| compound | system | functional | remark | segregation energy from a substitutional site in bulk Rh (negative if bound) (most stable site) [eV] |
|---|---|---|---|---|
| Cl at the fcc Rh Σ9 (221)[1-10] symmetric tilt GB | one impurity atom per 0.87 nm² | RPBE | the same calculation in r2SCAN missed its lab check | -1.12 |